With r2SCAN, we obtain for trigonal BaAg₃P (P3m1, No. 156) a volume of 23.1 Å³/atom.